Calculated properties

## Cd4CCl4 in I4/mmm
r²SCAN results
cell volume per atom: 19.4 Å³ per atom

## MoSSe in P-3m1, +3% uniaxial strain along [0001]
PBE+D3(BJ) results
lowest zone-center optical phonon frequency (negative if imaginary): 25.86 1/cm
mean clamped-ion dielectric constant: 12.92

## ordered BaHf0.5Zr0.5O3 in P4/mmm
r²SCAN results
remark: doubtful
hole conductivity effective mass (directional harmonic mean): 1.262 mₑ

## N3TiZr2 in Immm
GGA-PBEsol results
formation enthalpy: -2.13 eV/atom